Calculated properties

* LaSc₂Ir₂ (I4/mmm): r2SCAN interband ε2 at 0.5 eV 41, interband ε2 at 0.75 eV 43, interband ε2 at 1 eV 35, interband ε2 at 1.25 eV 24, interband ε2 at 1.5 eV 20, interband ε2 at 2 eV 15
* NiRh2Se4 (C2/m): r2SCAN interband ε2 at 0.5 eV 46, interband ε2 at 0.75 eV 37, interband ε2 at 1 eV 32, interband ε2 at 1.25 eV 27, interband ε2 at 1.5 eV 24, interband ε2 at 2 eV 20